Calculated properties

According to PBEsol ΔSCF on r2SCAN+rVV10 geometries, an S atom (in a molecule with no bond to the surface; bonded to H and C; accepting an H bond from O) of intact adsorbed BuSH on silanol-terminated SiO₂ (α-cristobalite, (101) face) with 4.9 single ≡Si–OH sites per nm² (coverage = 0.61/nm2) (remark: not checked against measurements) has a core-level S 2p3/2 binding-energy shift (relative to S bonded to H and C in gaseous BuSH) of -0.08 eV.